## SrSnO₃ [Imma], sulfur incorporated on the oxygen sublattice (SO) (3-fold site), 16.7% S-doped
HSE06 results
lattice constant a: 5.729 Å
lattice constant b: 8.910 Å
lattice constant c: 5.806 Å
mean distance from the doped site to its 2 nearest neighbours: 2.479 Å
change in volume per atom: 12.28 %

## Co₂ZrSi₂ [I4/mmm]
r2SCAN results
lattice constant a: 3.718 Å
lattice constant c: 9.605 Å